Simulation summary

Formula & Space group & System & measured & Method & Remark & Result \\
\hline
antipolar orthorhombic (Pbca) ZrO2 with Ca on 3.12% of the cation sites and compensating vacancies on 1.56% of the O sites & - & clamped to the polar phase's (001) plane at +1% biaxial strain, in its own lowest orientation, one quasi-random Zr31CaO63 cell & - & DFT (PBEsol) & not checked against measurements & pseudocubic short-axis length 4.995 Å; middle pseudocubic lattice parameter 5.105 Å; maximum pseudocubic lattice parameter 5.312 Å \\
Br in place of one Cu atom 5.4 Å below the Cu(100) surface & - & - & - & rev-vdW-DF2 & this method missed its lab check on pure metals & formation energy of substitutional Br on the Cu site relative to HBr(g) − 1/2 H$_{2}$(g) and Cu(s) 2.07 eV \\
SiC & P6$_{3}$mc, No. 186 & glide on (0001) with slip vector 1/3[2$\bar{1}$$\bar{1}$0], 4H polytype, shuffle set, free-electron concentration 10×10²⁰ cm⁻³ & - & HSE06 on r2SCAN geometries & not checked against measurements & γ$_{us}$ (normal relaxation only) 3944 mJ/m² \\
reaction Al(C2H5)(Cp)* → Al(C2H5)* + (Cp)* on Al-terminated Al3Ti(110) & - & - & - & r2SCAN+rVV10//rev-vdW-DF2 & this method puts whole depositions too far uphill & ΔE of reaction with adsorbates at infinite separation -0.04 eV \\
the reaction 10/3 IrAl(s) + Ir(Me-amd)(CO)2(g) → 2/3 Al2O3(s) + 2 AlN(s) + 13/3 Ir(s) + 15/4 C(s) + 9/4 CH4(g) & - & Me-amd: N,N'-dimethylacetamidinate & - & rev-vdW-DF2 & this method missed its lab check, putting depositions too far uphill & electronic reaction energy ΔE$_{r}$ -9.59 eV; reaction free energy at 200 °C with each gas at 1 bar -9.57 eV; reaction free energy at 300 °C with each gas at 1 bar -9.53 eV; reaction free energy at 400 °C with each gas at 1 bar -9.49 eV \\
Si(100)(2×1) with 0.5 ML OH and 0.5 ML H paired on each dimer, with OH confined to one side of the row & - & surface O atom (bonded to H and Si, and to B of the adsorbate; level with the adsorbate-free surface's top heavy atom) beside intact adsorbed BH3, surface concentration Γ = 0.85 nm⁻² & - & r2SCAN on r2SCAN+rVV10 geometries & - & net Bader charge of the oxygen atom in the ground state -1.50 e; Bader charge on O in the core-hole state, including the charge of the hole -0.92 e \\
HfZrO$_{4}$ & Pc, No. 7 & O vacancy neighboring a C-for-O substitution, orthorhombic (polar), alternating (001) atomic layers of Hf and Zr, defect charge 0, site 1 bond lengths O–Zr 2.03–2.16 Å (×2) and O–Hf 2.13 Å (×1), site 2 bond lengths O–Zr 2.04–2.16 Å (×2) and O–Hf 2.13 Å (×1) & - & r2SCAN meta-GGA & such values missed their lab check, which had only other elements & initial-state Zr 3d core-level shift ΔE$_{B}$ with respect to the perfect crystal for the atom at 1.9 Å from the defect centre -0.55 eV; initial-state Hf 4f core-level shift ΔE$_{B}$ with respect to the perfect crystal for the atom at 2.0 Å from the defect centre -0.06 eV; initial-state Zr 3d core-level shift ΔE$_{B}$ with respect to the perfect crystal for the atom at 2.8 Å from the defect centre -0.31 eV; initial-state Hf 4f core-level shift ΔE$_{B}$ with respect to the perfect crystal for the atom at 3.0 Å from the defect centre -0.15 eV; initial-state Zr 3d core-level shift ΔE$_{B}$ with respect to the perfect crystal for the atom at 3.3 Å from the defect centre -0.10 eV; initial-state Zr 3d core-level shift ΔE$_{B}$ with respect to the perfect crystal for the atom at 4.6 Å from the defect centre -0.18 eV \\
amorphous InGaZnO4 of low density (5.53 g/cm³) & - & O atom (of a hydroxyl; neighbours Ga at 1.95 Å (which has 4 O), Ga at 2.17 Å (5 O), Zn at 2.20 Å (5 O); H at 0.976 Å; 0.98 Å from the defect) at interstitial H (charge +1; as a hydroxyl; nearest metals Ga at 2.4 Å, Ga at 2.6 Å, Zn at 2.6 Å, Zn at 2.9 Å and Ga at 3.0 Å) & - & LAK on r2SCAN geometries & such values missed their lab check; a learned potential made the glass; the sign means little, as η is near 1 & oxygen-17 quadrupolar coupling C_Q -6.39 MHz; quadrupole asymmetry parameter η 0.88 \\
shorted BaTiO$_{3}$-based FeCAP (P4mm phase, (001) orientation) with Al(001) electrodes & - & 16 cation planes thick, ending in TiO2 below and BaO above, fcc Al strained to fit the film, abrupt single-domain model, polarized toward the top interface, polarity named as it started & - & r2SCAN+rVV10 & not checked against measurements; the film lost most of its polarization as it relaxed; an electrode reconstructed & perpendicular strain ε$_{⊥}$ at the centre of the film, measured from bulk with the same in-plane lattice -1.1 % \\
non-crystalline In-Zn oxide of metal composition In:Zn = 2:1 & - & O atom (bonded to 3 In and 1 Zn; 2.68 Å from the defect) at interstitial H (charge -1; as a hydroxyl; nearest metals In at 2.3 Å, Zn at 2.3 Å, In at 2.4 Å, In at 2.5 Å and In at 2.9 Å) & - & HSE06 on r2SCAN geometries & such values missed their lab check; a learned potential made the glass; it may ionize in a larger cell; metals trap two of the electrons, and in HSE06 such forms are almost never as stable as charge +1; includes a lasting rearrangement of the glass & oxygen-17 quadrupolar coupling C_Q 2.97 MHz \\
interstitial H near the a-HfO$_{2}$/a-InGa$_{3}$Zn$_{2}$O$_{8}$ interface & - & depth of 0.9 Å in amorphous InGa$_{3}$Zn$_{2}$O$_{8}$ from interface 1, 1 O neighbor(s) in charge state +1, 1 O neighbor(s) in charge state -1 & - & HISS & one site in one model; includes a wider rearrangement of the stack; the H stays a proton, with its electrons on the stack's own atoms; the same calculation in HSE06 missed its lab check & U_eff = E(q+1) + E(q−1) − 2E(q) at q = 0 -2.47 eV \\
the gas-phase reaction SiF3(dmae) → SiF3 + dmae & - & dmae: 2-dimethylaminoethoxo & - & a collision-limit estimate on r2SCAN-D4//PBE0-D3(BJ) & not checked against measurements & upper-bound log10 k(p→∞) at 200 °C, with k in s⁻¹ -33.1; upper-bound log10 k(p→∞) at 300 °C, with k in s⁻¹ -23.7; upper-bound log10 k(p→∞) at 400 °C, with k in s⁻¹ -17.1 \\
polar Pca2₁ Hf$_{0.5}$Zr$_{0.5}$O$_{2}$ with cation-site fractions of 6.25% Sc and 6.25% Ta & - & zero external stress, one Hf$_{14}$Zr$_{14}$Sc$_{2}$Ta$_{2}$O$_{64}$ SQS supercell, one domain, index 1 for the long axis and 3 for the polar axis, pointing along P relative to fluorite & - & r2SCAN+rVV10 & not checked against measurements & 33 component of the piezoelectric stress tensor e -1.50 C/m2; 31 component of the piezoelectric stress tensor e -1.75 C/m2; 32 component of the piezoelectric stress tensor e -1.65 C/m2; 15 component of the piezoelectric stress tensor e -0.28 C/m2; 24 component of the piezoelectric stress tensor e 0.68 C/m2 \\
clean W(110) surface & - & tetrakis(dimethylamido)hafnium adsorbed on a full inhibitor layer of ethanol (bound by EtOH → C2H5O* + ½ H2; 6.7 per nm²), less one molecule per cell,, 1.48 nm² supercell, gas pressure 10 Pa & - & transition-state theory on r2SCAN+rVV10 & not checked against measurements; the reference layer relaxed to a lower form; with estimated vibrations & log10 of the equilibrium fractional coverage of the molecular (non-dissociated) precursor state at 250 °C, ignoring its reactions -9.2 \\
bixbyite In$_{2}$O$_{3}$ & Ia$\bar{3}$, No. 206 & oxygen–indium divacancy, charge 0, spin 1/2, on the In site with 6 O at a mean 2.19 Å, about C1 symmetry, nucleus: In with 6 O at 2.09 to 2.22 Å, 2.17 Å from the atom with the most spin & - & r2SCAN on HSE06 geometries & this charge is never the stable one & quadrupolar coupling constant C$_{Q}$ of ¹¹⁵In -150 MHz; integrated spin magnetization in the atom's Voronoi volume -0.009 electrons \\
monoclinic ZrO$_{2}$ & - & Fe-for-Zr substitution, charge -1, spin 5/2, about C1 symmetry, nucleus: O with 3 Zr at 2.13 to 2.24 Å and 1 Fe at 2.17 Å, 2.17 Å from the atom with the most spin & - & HSE06 hybrid DFT & - & ¹⁷O Fermi contact term -7.99 MHz; ¹⁷O anisotropic HFCC A$_{aniso}$ (A∥ = A$_{iso}$ + 2A_aniso) -2.56 MHz; ¹⁷O quadrupole coupling constant -0.96 MHz; η 0.32; integrated spin magnetization in the atom's Voronoi volume 0.076 electrons; s contribution to the site's PAW-sphere spin magnetisation 0.005 electrons \\
(0001) face of AlN with three quarters of its outermost aluminum atoms bound to NH$_{2}$ and the remainder to NH$_{3}$ & - & O atom (bonded to C and Al; accepting 2 H bonds from N) of intact adsorbed AlMe2(OiPr), surface concentration Γ = 1.00 nm⁻² & - & HSE06 ΔSCF on r2SCAN+rVV10 geometries & its lab check passed, but had no case like this; the slab has an unscreened polarization field; the slab's own field lowers the top's lines by roughly 0.55 eV against the substrate's & binding energy E$_{b}$ of the oxygen 1s level with respect to the vacuum level of the surface without adsorbates (calibrated to one measured line) 534.79 eV \\
reduction [SnCl(OH)$_{4}$(H$_{2}$O)]⁻ + 2 H⁺ + 2 e⁻ → [SnCl(OH)$_{2}$]⁻ + 3 H$_{2}$O in aqueous solution & - & - & - & ωB97M-V/C-PCM//B3LYP-D4 with no outer waters & the same calculation in ωB97M-V/SMD missed its lab check & standard reduction potential E° versus the standard hydrogen electrode 0.33 V \\
amorphous TiO$_{2}$ surface bearing 4.1 OH groups per nm² & - & reaction O-H* + Ru(tmm)(CO)3 → O-Ru(CO)3(tmm·H)* (Ru(tmm)(CO)3 = tricarbonyl(trimethylenemethane)ruthenium), 1.46 nm² supercell, gas pressure 10 Pa & - & transition-state theory on r2SCAN+rVV10 & this method missed its lab check on sticking probabilities; one patch of a glass that a learned potential made; the product can fall back, so it assumes a further step that takes 1 s & log10 of the net turnover frequency in s⁻¹ at 150 °C, neglecting competing reactions -4.9; log10 of the net turnover frequency in s⁻¹ at 250 °C, neglecting competing reactions -4.3; log10 of the net turnover frequency in s⁻¹ at 350 °C, neglecting competing reactions -5.4; log10 of the net turnover frequency in s⁻¹ at 450 °C, neglecting competing reactions -6.6 \\
clean (0001) face of beta-Si$_{3}$N$_{4}$ & - & etch step CH2F2(g) → CH2F (on 1 N) + F (on 1 Si) (CH2F2 breaking its C-F bond), lateral cell size: 1.50 nm² & - & transition-state theory on rev-vdW-DF2//r2SCAN+rVV10 & not checked against measurements; the surface is metastable, as it has a lower form & log10 of the elementary-step rate constant in s⁻¹ from the adsorbed state at T = 25 °C 10.4; log10 of the elementary-step rate constant in s⁻¹ from the adsorbed state at T = 250 °C 11.4; log10 of the elementary-step rate constant in s⁻¹ from the adsorbed state at T = 600 °C 12.0 \\
amorphous Ta$_{2}$O$_{5}$ surface bearing 4.7 OH groups per nm² & - & MoCl5 adsorbed, 1.27 nm² periodic slab model & - & rev-vdW-DF2//r2SCAN+rVV10 & not checked against measurements; includes a surface proton's move; one patch of a glass that a learned potential made; the slab has a lower form & molecular adsorption energy (negative if bound) -2.26 eV \\
bare RuAl(110) & - & surface Al atom (bonded to 6 Ru and 4 Al, and to Pt of the adsorbate; 0.2 Å below the adsorbate-free surface's top heavy atom; one of 2 alike) beside intact adsorbed Pt(MeCp)Me3, coverage 1.00 per nm² & - & r2SCAN ΔSCF on r2SCAN+rVV10 geometries & its lab check passed, but had no case like this; partly dissociated, with a bond stretched by over 18%; at best metastable, as a reacted form is lower & XPS chemical shift of Al 2p3/2 from the substrate component 0.19 eV; initial-state Al 2p3/2 chemical shift referenced to the substrate signal 0.27 eV; ΔBE_final(Al 2p3/2) vs. substrate peak -0.08 eV \\
gaseous Al(NMe2) & - & name: (dimethylamido)aluminium & - & ωB97M-V//ωB97X-D3(BJ) & - & vertical ionisation energy (VIE) 8.29 eV \\
non-crystalline In-Zn oxide of metal composition In:Zn = 1:5 & - & O atom (bonded to 1 In and 3 Zn; 3.59 Å from the defect) at an O vacancy (charge 0; the missing O was bonded to 3 In and 2 Zn; nearest metals In at 1.5 Å, Zn at 2.2 Å, Zn at 2.3 Å, In at 2.6 Å and In at 2.6 Å) & - & r2SCAN meta-GGA & not checked against measurements; a learned potential made the glass; with the core hole its sign may differ & O 1s BE shift (initial state only) vs. mean O BE of the defect-free film 0.30 eV; ΔE$_{B}$(O 1s, initial state) with respect to the same site in the defect-free cell 0.01 eV \\
missing aluminum atom on the P21/m AuAl(10$\bar{1}$) surface terminated by a mixed aluminum–gold layer & - & lowest-energy termination of the ideal cut, indices refer to the β = 92° cell & - & r2SCAN meta-GGA & this method missed its lab check on pure metals' adatoms; a lower path may exist; a lower form of the defect may exist; may depend on the cell's size; this ideal face wouldn't be stable in equilibrium & migration energy along [010] 0.36 eV; activation energy Q for [010] diffusion, formation plus migration, at exact stoichiometry and 300 °C 1.13 eV; migration energy perpendicular to [010] 1.06 eV; effective diffusion barrier across [010], formation energy plus migration barrier, stoichiometric crystal at 300 °C 1.84 eV \\
8-formula-unit perovskite SrTiO$_{3}$ cell containing 1 N and 1 F in place of O atoms & - & most favorable arrangement found, cell and ions relaxed, space group P1, referred to pseudo-cubic axes a ≤ b ≤ c & - & DFT-LDA & the same calculation in r2SCAN+rVV10 missed its lab check; functionals disagree on how polar it is; the cell is polar, so this may be a frozen ferroelectric's response; its symmetry isn't settled; omits the quantum motion that keeps real SrTiO3 non-polar & soft-mode wavenumber along a 25 cm^-1; soft-mode frequency along the b axis 25 cm^-1; ω$_{soft}$ (E ∥ c) 80 cm^-1; Δε$_{soft}$/ε$_{ion}$ along a 0.14; proportion of the ionic dielectric response along b arising from the soft phonon 0.27; Δε$_{soft}$/ε$_{ion}$ along c 0.66 \\
NiSi$_{2}$(331) & Fm$\bar{3}$m, No. 225 & outer planes as cut: Si/Ni/Si/Si at depths of 0.0/0.3/0.6/1.2 Å & NiSi2 (Fm-3m): work function = 5.03 eV & RPBE//rev-vdW-DF2 & not checked against measurements & E$_{vac}$ − E$_{F}$ 4.64 eV \\
gaseous SiHEt3 & - & name: triethylsilane & - & binary-encounter-Bethe (BEB) theory on Hartree-Fock orbitals with an ωB97M-V threshold & not checked against measurements & total electron-impact ionization cross section at 70 eV 20.4 Å²; total electron-impact ionization cross section at 100 eV 19.7 Å²; total electron-impact ionization cross section at 200 eV 15.3 Å²; total electron-impact ionization cross section at 500 eV 8.85 Å²; total electron-impact ionization cross section at 1000 eV 5.33 Å² \\
amorphous oxide with a metal composition of In:Ga:Zn = 3:2:1 & - & In atom (bonded to 6 O at 2.10 to 2.27 Å), quenched, defect-free, sample ID 1 & - & LAK on r2SCAN geometries & such values missed their lab check, which had only other elements; a learned potential made the glass & nuclear quadrupole interaction constant C_Q(¹¹⁵In) 139 MHz \\
cubic SrTiO3 & Pm-3m & Fe on Sr's site & - & DD-RSH-CAM & less sure for a partly filled d or f shell; this method missed its lab check & transition level ε(+2/+1) measured from the VBM 0.75 eV; transition level ε(+2/+1) measured down from the CBM 3.52 eV; transition level ε(+1/0) measured from the VBM 2.84 eV; transition level ε(+1/0) measured down from the CBM 1.42 eV; transition level ε(0/-2) measured from the VBM 3.69 eV; transition level ε(0/-2) measured down from the CBM 0.58 eV \\
gaseous Ag(PF3) & - & name: (trifluorophosphine)silver & - & binary-encounter-Bethe (BEB) theory on Hartree-Fock orbitals with an ωB97M-V threshold & not checked against measurements; Hartree-Fock's electronic state may differ from DFT's & total electron-impact ionization cross section at 50 eV 8.78 Å²; total electron-impact ionization cross section at 70 eV 9.75 Å²; total electron-impact ionization cross section at 100 eV 10.0 Å²; total electron-impact ionization cross section at 200 eV 8.85 Å²; total electron-impact ionization cross section at 500 eV 5.73 Å²; total electron-impact ionization cross section at 1000 eV 3.63 Å² \\
pre-reactive complex for the protonolysis reaction Zn(CH$_{3}$)$_{2}$ + N$_{2}$H$_{4}$ → Zn(NH$_{2}$NH)(CH$_{3}$) + CH$_{4}$ in the gas phase & - & spin-zero state & - & ωB97M-V//ωB97X-D3(BJ) & not checked against measurements & H$_{rel}$ (298 K, separated reactants as zero) -36.8 kJ/mol \\